Simulation summary

We ran DFT-r2SCAN on a Co interstitial in diamond cubic Si (total magnetic moment 2 μB for q = +1 and 1 μB for q = 0) (remark: the spin is unsure; from an extrapolated curve; such barriers missed their lab check, and real ones can be far lower) and found that its classical barrier for electron capture at charge state +1 (configuration-coordinate diagram) is 0.24 eV.

When a Cr substitutional on Hf in monoclinic HfO2 in P21/c (total magnetic moment 1 μB for q = +1 and 2 μB for q = 0) is calculated with DD-r²SCAN (remark: the host also self-traps holes; from an extrapolated curve; such barriers missed their lab check, and real ones can be far lower), the Eb,p (classical, CC diagram, q = 0 before capture) is 0.01 eV and the hole capture barrier from Marcus theory (initial charge state 0) is 0.02 eV.

We ran HISS on a Ni substitutional on In in bixbyite In2O3 (In site type: 6 × O at mean 2.18 Å, spin polarization 1 μB at q = 0 and 2 μB at q = -1) (remark: the host also self-traps holes; from an extrapolated curve; such barriers missed their lab check, and real ones can be far lower) and found that its Eb,p (classical, CC diagram, q = -1 before capture) is 0.09 eV.

We ran DFT-HSE06 on interstitial Ag in β-Si3N4 in P63/m (net spin 1 μB at charge 0 and 0 μB at charge -1) (remark: such barriers missed their lab check, and real ones can be far lower) and found that its classical barrier for electron capture at charge state 0 (configuration-coordinate diagram) is 0.04 eV and its Marcus barrier for conduction-band electron capture by the 0 charge state is 0.01 eV.